Calculated properties

crystal, space group, system, theory, remark, result
monoclinic HfO2, -, "nearest-neighbor Si_Hf–v_Hf pair, charge -3, spin 1/2, about C1 symmetry, nucleus: Hf with 7 O at 2.03 to 2.23 Å, 2.11 Å from the atom with the most spin", DD-PBE0 on HSE06 geometries, -, Voronoi spin population of the atom -0.014 electrons
"amorphous Si3N4 with 4.3 NH2 and 4.3 NH per nm², carrying the product of N-H* + Mo(NMe2)4 → N-Mo(NMe2)3* + HNMe2", -, "reaction Mo(NMe2)3* + H2 → MoH(NMe2)2* + HNMe2, 1.16 nm² cell, gas at 10 Pa", transition-state theory on HSE06-D3(BJ)//r2SCAN+rVV10, not checked against measurements; a structure isn't fully relaxed; its edge-sharing tetrahedra may be unusually reactive; one patch of a glass that a learned potential made; the reference surface relaxed to a lower form; the slab has a lower form, "log10 of the net turnover frequency in s⁻¹ at 150 °C, neglecting competing reactions -10.1; log10 of the net turnover frequency in s⁻¹ at 250 °C, neglecting competing reactions -7.7; log10 of the net turnover frequency in s⁻¹ at 350 °C, neglecting competing reactions -6.1; log10 of the net turnover frequency in s⁻¹ at 450 °C, neglecting competing reactions -4.9"
amorphous indium gallium zinc oxide with an atomic ratio of In:Ga:Zn = 2:1:2, -, "O atom (bonded to 1 In, 1 Ga and 2 Zn; 3.54 Å from the defect) at interstitial H (charge -1; as H on metal; nearest metals Zn at 1.8 Å, In at 1.9 Å, Zn at 2.4 Å, In at 3.3 Å and Zn at 3.4 Å)", r²SCAN, such values missed their lab check; a learned potential made the glass; usually not the lowest form at this charge, NQCC C_Q for ¹⁷O -2.07 MHz; asymmetry parameter of the nuclear quadrupole interaction 0.88
"SiH3(NMe2) adsorbed on Si(100)-(2×1), with one F on each dimer atom", -, "undissociated, 0.85 molecules/nm²", r2SCAN+rVV10, "at best metastable, as a reacted form is lower in r2SCAN+rVV10", "E_def(surface) 0.03 eV; adsorbate contribution to the deformation energy 0.02 eV; adsorbate-surface interaction energy relative to the deformed fragments -0.55 eV; E_ads,nl (nonlocal dispersion part of the adsorption energy) -0.25 eV"
gas-phase reaction WCl5(NH3) → WCl5 + NH3, -, -, ωB97M-V//PBE0-D3(BJ), this method missed its lab check; spin-orbit coupling is treated only roughly, "ΔH_diss(298 K) of the bond 115.1 kJ mol⁻¹; ΔrG (298 K, 1 bar) 75 kJ mol⁻¹; ΔrG (500 K, 1 bar) 48 kJ mol⁻¹; ΔrG (700 K, 1 bar) 22 kJ mol⁻¹"
single gas-phase pair of neutral Kr and Sr atoms, -, "Φ = V/VC, with VC the bare-nucleus Coulomb repulsion, lowest electronic state found", scalar-relativistic r2SCAN, not checked against measurements, screening function at r = 0.3 Å 0.132; screening function at r = 0.35 Å 0.104; screening function at r = 0.4 Å 0.0826; screening function at r = 0.45 Å 0.0672; screening function at r = 0.5 Å 0.0556; screening function at r = 0.6 Å 0.0359
amorphous indium gallium zinc oxide with an atomic ratio of In:Ga:Zn = 3:1:2, -, "In atom (bonded to 4 O; 3.01 Å from the defect) at an O vacancy holding one H (charge -1; as H on metal; the missing O was bonded to 3 In; nearest metals In at 1.5 Å, In at 2.2 Å, Ga at 2.5 Å, In at 2.7 Å and In at 3.5 Å)", r²SCAN, "not checked against measurements; a learned potential made the glass; it may ionize in a larger cell; metals trap two of the electrons, and in HSE06 such forms are almost never as stable as charge +1; includes a lasting rearrangement of the glass; without the cell's charged background, about 0.2 eV higher per unit of positive charge; with the core hole its sign may differ", initial-state indium 1s core-electron binding energy minus its mean value in the film without defects 0.17 eV; change in the atom's initial-state In 1s binding energy on introducing the defect 0.09 eV
amorphous MoO3 with 4.1 OH per nm² (a model of molybdenum's native oxide), -, "reaction [C2H5O]* + MoCl5 → Cl* + [C2H5O]MoCl4 at a full inhibitor layer of ethanol (bound by EtOH + OH* → C2H5O* + H2O; 3.4 per nm²), 1.46 nm² cell", HSE06-D3(BJ)//r2SCAN+rVV10, "not checked against measurements; from a constrained structure, not a true saddle; one patch of a glass that a learned potential made; the products lie above the transition state", ΔETS (vs. separated reactants) -0.82 eV
Lu-doped wurtzite AlN with Lu on 25% of cation sites, -, "zero stress, single Al36Lu12N48 SQS, lowest-energy unconstrained switching path found, 48 f.u. reversed", r2SCAN+rVV10, -, VTS per cation 23.79 Å³; c/a ratio at the saddle point 1.573; calculated band gap (at the transition state) 3.44 eV
gas-phase dissociative ionization e⁻ + HfCpF2 → HfF2 + Cp⁺ + 2 e⁻, -, -, CCSD(T)//ωB97X-D3(BJ), not checked against measurements; the spin-orbit correction may lower a closed shell slightly too much, thermodynamic energy threshold E_thr at 0 K 12.58 eV
PtSi, #62, point defect Co_Pt, r2SCAN + defect scattering theory, "not checked against measurements; the crystal distorts easily, so it may depend on the cell; spin-orbit coupling would change it", "Δρ0,avg/c in the dilute limit 1.27 μΩ cm per at.%"
TiN, #225, "stretched along [211], otherwise unconstrained", r²SCAN, -, shortest Ti–N bond length at peak stress among bonds present in the unstrained crystal 2.1 Å; longest Ti-N distance at maximum stress among pairs that are neighbours in the undeformed lattice 2.36 Å
"wz-GaN:Zn,Si with 16.7% Zn and 16.7% Si as percentages of all cation sites", -, "zero external stress, single Ga32Zn8Si8N48 SQS cell, concerted ferroelectric switching via layered hexagonal geometry", r²SCAN, not checked against measurements, switching barrier Eb 489.8 meV per formula unit; total energy change on polarization reversal with the dopant configuration frozen 1.8 meV per formula unit; switched charge density along c divided by two (Ps) 136.5 μC/cm²
"fluorinated α-Al2O3(0001), with 15.3 F per nm²", -, "ligand transfer F* + AlCl(CH3)2 → Cl* + AlF(CH3)2, which hands Cl to a top Al atom (originally bonded to 3 O and 3 F; already with 2 Cl in place of as many F), 1.37 nm² cell", RPBE//r2SCAN+rVV10, not checked against measurements, initial-state adsorption energy E_ads (negative values indicate binding) 0.25 eV
one Sr atom on free-standing monolayer 1H-TaS2 with one Ta vacancy, -, -, r2SCAN+rVV10 on rev-vdW-DF2 geometries, "this method missed its lab check; the highest hop lies on one face, not in the crossing; noisy, as this method makes the sheet falsely magnetic", "energy at the top of the pass-through barrier, relative to the atom far from the sheet -4.63 eV; energy difference between the penetration transition state and an adatom on the pristine sheet, positive if the transition state is higher 0.36 eV"
extra Ga atom in organosilicate glass (SiCOH) with one methyl group to three Si, -, "defect charge 0, energetically preferred site of each cell, arithmetic mean over cells", r²SCAN, the glass is a bond-switching model, Bader charge of Ga 0.11 e; total magnetization 1 μ_B
reaction Al(iPr-amd)(CH3)* → Al(CH3)* + iPr-amd* on Al-terminated θ-CuAl2(001), -, "iPr-amd: N,N'-diisopropylacetamidinate", optB88-vdW//rev-vdW-DF2, the same calculation in rev-vdW-DF2 missed its lab check; the saddle has no imaginary mode on a rigid slab, "forward barrier Ea,fwd, referenced to the adsorbed reactant 0.92 eV"
amorphous indium gallium zinc oxide with an atomic ratio of In:Ga:Zn = 5:1:6, -, "O atom (bonded to 1 In and 3 Zn at 1.93 to 2.20 Å), undefected host, quenched structure no. 2", LAK on r2SCAN geometries, such values missed their lab check; a learned potential made the glass, NQCC C_Q for ¹⁷O -2.21 MHz
the aqueous cleavage of the B-O bond of B(OH)2-OB(OH)2 (a cluster model of B2O3) by water, -, "3 further explicit waters, in pure water, associative path", r2SCAN-D4/SMD//B3LYP-D4, this method missed its lab check, "G_rel of the reactant complex (RC) at 25 °C, with the infinitely separated reactants set to zero 4.8 kJ mol⁻¹; ΔG_TS1 relative to the sum of the isolated reactants (B–O bond making, T = 25 °C) 36.3 kJ mol⁻¹; Gibbs free energy at 25 °C of adduct intermediate Int1 referenced to the infinitely separated reactants 26.8 kJ mol⁻¹; ΔG(IM2) relative to isolated reactants (adduct, T = 25 °C) 34.3 kJ mol⁻¹; relative Gibbs energy of intermediate 3 (adduct, 25 °C, separated reactants = 0) 41.3 kJ mol⁻¹; relative Gibbs energy of TS4 (B-O bond breaking, 25 °C, separated reactants set to zero) 43.7 kJ mol⁻¹"
H-passivated Si(001)-(2×1) with one C atom immediately below the reaction site, -, "reaction H(g) + H* → H2(g) (abstraction by a radical) at a surface Si atom, slab model with a 2.36 nm² lateral cell", ωB97M-V//r2SCAN+rVV10, r2SCAN+rVV10 missed its lab check on barriers; no saddle was found, "energetic span of the reaction path, desorption included (largest rise from any state to a later one) 0.07 eV"
rutile MgF2, P42/mnm, "La on Mg's site, in the growth that favours it most, with chemical potentials relative to the elements of -0.74 eV for La and 0 eV for Mg", r2SCAN with HSE06 band edges, not converged with the cell's size; not checked against measurements, formation energy E_f of the defect with charge +1 for a Fermi level at the top of the valence band -4.90 eV; midgap formation energy -0.17 eV
Al5Mo, R-3c, Mo vacancy, r2SCAN + dilute-defect thermodynamics with r2SCAN vibrations, this method missed its lab check on diffusion in compounds, "log10 of the equilibrium defect site fraction (per lattice site) at 400 °C, on-stoichiometry -9.5; base-10 logarithm of the equilibrium number of defects per lattice site at 400 °C in off-stoichiometric material with 0.2 at.% excess aluminum -5.7; base-10 logarithm of the equilibrium number of defects per lattice site at 400 °C in off-stoichiometric material with 0.2 at.% excess molybdenum -20.6"
carbon-bridged OSG (SiCOH) with bridging CH2:O = 1:3 (model Si32C16O48H32), -, "one NH3 molecule, single-cell bottleneck, center-to-nearest-atom distance 0.84 Å in the pristine glass, closest gas–glass approach 1.97 Å between H and H", PBE0-D3(BJ) on r2SCAN+rVV10 geometries, "not checked against measurements; the glass is a bond-switching model; what the saddle joins is unconfirmed; a lower path may be missing; the top is approximate, as no saddle converged", "gas permeation barrier, taken as the maximum insertion energy along the easiest path through the glass with respect to the free gas 0.79 eV; energy barrier for diffusion along the easiest path through the glass (highest point minus lowest-energy site) 1.29 eV"
AlN, -, "point defect Mg_Al, defects of charge -1 at 1×10²⁰ cm⁻³, no scattering by free electrons or holes, mean over crystal directions", r2SCAN + T-matrix and Boltzmann transport, this method missed its lab check on dopants that give free carriers; the defect's scattering is probably a little low, lattice thermal conductivity at 300 K with defect scattering from force-constant changes only 268 W/m·K
a-Al2O3-coated a-InGa3Zn2O8, -, "O atom (bonded to 1 H at 0.98 Å, 1 Ga at 1.99 Å, 1 Zn at 2.17 Å and 1 In at 2.44 Å; bonded to the added H; 4.0 Å into the amorphous InGa3Zn2O8 from the interface) at Hf on Ga's site with added H (charge +2; 2.5 Å into the amorphous InGa3Zn2O8 from the interface) in a stack", r2SCAN ΔSCF on HSE06 geometries, atoms' shifts narrowly missed their lab check; one small model of the interface; includes a wider rearrangement of the stack, O 1s core-level shift relative to the same atom in the defect-free structure 2.23 eV
NiCp2 adsorbed on Ni/Si-terminated NiSi(010) (axes b < a < c), -, -, detailed balance with unit sticking on optB88-vdW//rev-vdW-DF2, the same calculation in rev-vdW-DF2 missed its lab check on binding energies, log10(k_des/s⁻¹) at 200 °C -2.6; log10(k_des/s⁻¹) at 300 °C 1.2; log10(k_des/s⁻¹) at 400 °C 3.7
bare tungsten(110), -, "reaction Hf(OtBu)4 → Hf(OtBu)3* + OtBu* (Hf(OtBu)4 = tetrakis(tert-butoxo)hafnium) at a full inhibitor layer of 3-hexyne (bound by hexyne → C6H9* + ½ H2; 3.4 per nm²), less one molecule per cell,, 1.48 nm² surface unit cell, gas-phase pressure of 10 Pa", transition-state theory on r2SCAN+rVV10, not checked against measurements; with estimated vibrations, "log10 of the frequency factor for reaction of the adsorbed molecule in s⁻¹ at 250 °C 9.8; log10 k_fwd (k_fwd in s⁻¹, adsorbed reactant) at 250 °C -14.0"
CH3NH2(ads) → CH3(ads) + NH2(ads) on Ru(0001), -, -, rev-vdW-DF2, this method missed its lab check, "forward barrier Ea,fwd, referenced to the adsorbed reactant 1.99 eV; apparent activation energy relative to the gas-phase reactant 0.61 eV"
"perovskite SrTiO3:Sc,Ta (1 Sc_Ti + 1 Ta_Ti per 8 f.u.)", -, "minimum-energy configuration among those sampled, fully optimized, P1 symmetry, a ≤ b ≤ c in pseudocubic notation", GGA-PBEsol, the same calculation in PBEsol on the r2SCAN+rVV10 structure missed its lab check; functionals give different space groups, a-axis high-frequency permittivity ε∞ 5.76; relative permittivity at optical frequencies for E ∥ b 5.75; ε∞ along c 5.55
CF3CFCH + F dissociation channel of the isolated CF3CF=CHF molecule, -, "parent molecule: (Z)-1,2,3,3,3-pentafluoropropene", B2GP-PLYP-D3(BJ)//ωB97X-D3(BJ), not checked against measurements, BDE at 0 K 5.17 eV
amorphous InGaZnO4 of low density (5.53 g/cm³), -, "O atom (bonded to 3 In and 1 Zn; 3.37 Å from the defect) at interstitial H (charge -1; as H on metal; nearest metals Zn at 1.7 Å, In at 1.9 Å, Zn at 3.0 Å, Ga at 3.3 Å and Ga at 3.5 Å)", HSE06 on r2SCAN geometries, such values missed their lab check; a learned potential made the glass; usually not the lowest form at this charge, NQCC C_Q for ¹⁷O -2.29 MHz
"reaction Ir(CH2CHCH2)(CO)3(a) → Ir(CH2CCH2)(CO)3(a) + H(a) on IrSi(011), Si termination, b < a < c axis convention", -, -, harmonic transition-state theory on RPBE//rev-vdW-DF2, -, "log10 of the forward rate coefficient in s⁻¹ at 200 °C -0.5; log10 of the forward rate coefficient in s⁻¹ at 300 °C 1.9; log10 of the forward rate coefficient in s⁻¹ at 400 °C 3.7; log10 of the reverse rate constant in s⁻¹ at 300 °C, per site at unit coverages 0.2; log10 of the reactive uptake coefficient per gas-surface collision at T = 300 °C -10.1"